Calculated properties

Q: What does HSE06 give for BaN₂O₂Sr₄ [No. 12] (remark: without LO-TO splitting)?
A: The highest phonon wavenumber at q = 0 (without LO–TO splitting) is 449 cm-1.

Q: What does vdW-DF3-opt2 give for half-Heusler BiRhTi (remark: without LO-TO splitting)?
A: The highest phonon wavenumber at q = 0 (without LO–TO splitting) is 208 cm-1.